First-principles data

half-Heusler CuMgSn, Mg-site Al, sublattice concentration 1/8; AM05; electronic density of states near the Fermi level (within about 0.4 eV) 0.314 states/eV per atom
(110) ordered Ge0.5Si0.5C surface [#122], 9.5 Å film with H-terminated surfaces; HSE06@PBE; calculated band gap 3.1 eV
CN2Nb2V [#139], neutral missing vanadium atom, 30-site supercell; PBE; electronic density of states near the Fermi level (within about 0.4 eV) 0.397 states/eV per atom
TaTi3Si4 [Pmmm]; WC (remark: doubtful: it includes the strain energy of another functional's geometry); formation enthalpy -0.5 eV atom⁻¹
(100) ordered GaP0.5As0.5 surface [#31], 5.9 Å thick film; PBEsol; surface energy σ 0.8 J/m^2
C2Zr3 [#167], Zr-site Hf, 16.7% Hf-doped; PBEsol; cell parameter a 5.687 Å; lattice parameter c 16.02 Å; mean dopant–neighbour distance over the 4 closest atoms 2.288 Å; change in average atomic volume -0.765 %
Cd3Mg3S2Se4 [#8]; MACE-MPA-0 (machine-learned potential); atomic volume 27 Å³/atom
MgCd2ZnS4 [Pm], neutral Cd-on-Zn antisite, 32-atom cell, from the pure elements; SevenNet-l3i5 (machine-learned potential); formation energy E_f 0.2 eV
HfO2 [P42/nmc], neutral Hf vacancy, 24-atom cell; PBE; net spin magnetisation per cell 4 μB; largest atomic spin magnetic moment 0.631 μB
ordered Si0.625Ge0.375 [#215]; PBE (remark: doubtful); enthalpy of mixing ΔH_mix with respect to pure Fd-3m germanium and Fd-3m silicon 19.87 meV per atom
ordered InTe0.25Se0.25S0.5 [#6]; r2SCAN+D3(BJ); atomic volume 30 Å³/atom
MgSb2Y2 [#127]; PBE; formation enthalpy -0.8 eV atom⁻¹
Ag4O4W [#139]; WC (remark: doubtful: it includes the strain energy of another functional's geometry); formation enthalpy -0.7 eV atom⁻¹
Sc3CoC4 [Immm], (010) surface, 4.3 Å film; PBE; calculated band gap 0.0 eV; vs measured: bulk Sc3CoC4 (Immm): band gap = 0 eV (a metal, no gap)
(100) Ge2IrNi surface [#31], 3.6 Å thick film; PW91; work function Φ 4.6 eV
BiITe [#156]; PBE+D3(BJ); calculated E_g (direct) 1.141 eV; vs measured: BiITe (P-3m1): band gap = 0.38 eV
(100) ordered PtGe0.5Si0.5 surface [#51], 7.3 Å thick film; PBEsol; electronic density of states near the Fermi level (within about 0.2 eV) 0.268 states/eV per atom
Rb2GeS3 [C2/m], Br substituting for S (site 1 of 3), 16.7% Br; rSCAN; calculated maximum bandgap in the neighbourhood of the Fermi energy 1.006 eV; calculated energy of the lowest unoccupied state relative to the highest occupied state 0.512 eV
(100) GaIn2P3 surface [#119], 4.0 Å thick film; LDA (remark: doubtful: it includes the strain energy of another functional's geometry); surface energy σ 0.7 J/m^2
N2SiZn [#156]; PW91; calculated band gap 0.8 eV
(001) CdO surface [#225], 11.9 Å thick film; PBE; work function Φ 5.0 eV
Al3Ga2In2P7 [#119], neutral In-on-Ga antisite defect, 28-site supercell; PBEsol; mean radial displacement of the defect's first coordination shell (positive outward) 0.132 Å; max. displacement of host atoms 0.141 Å
AuCoSi2 [#31]; PBEsol (remark: doubtful: the average over energy may be far from the value at the Fermi level itself, and can even change the other way); electronic density of states near the Fermi level (within about 0.4 eV) 0.358 states/eV per atom
Ni2FePt [P4/mmm]; PBE; net magnetization 1.2 μB per atom
AuIrSn2Zr2 [#160], Ir-site Fe, sublattice concentration 1/4; optB88-vdW (remark: doubtful: it includes the strain energy of another functional's geometry); substitution energy 1.8 eV
(11-20) ordered ZnSe0.5S0.5 surface [#156], 3.9 Å thick film; PBE0+D3(BJ)-ATM; calculated band gap 4.7 eV
(010) GeNiPdSi surface [#31], 11.1 Å thick film; LDA; mean NN distance 2.336 Å; extent of the slab's atomic coordinates along the surface normal 10.23 Å; shortest interatomic distance d_min 2.249 Å
B6NP5 [#157]; r2SCAN+D4; atomic volume 11 Å³/atom
Pt2S2Se4Sn [#5]; LDA (remark: doubtful: it includes the strain energy of another functional's geometry); formation enthalpy -0.4 eV atom⁻¹
AlI2Pd5 [#139]; PBE; electronic density of states near the Fermi level (within about 0.2 eV) 0.399 states/eV per atom
Eu3Ni4In4 [I-43m]; PET-OMat-S (machine-learned potential); Hill shear modulus 20.62 GPa; aggregate Young's modulus Y (VRH) 55.89 GPa; elastic tensor component C11 81.41 GPa; elastic tensor component C12 55.95 GPa; elastic tensor component C44 28.48 GPa; Poisson's ratio (Voigt–Reuss–Hill average) 0.355
BiSSe2Y [#160]; PBE+D3(BJ); electron effective mass 0.27 m_0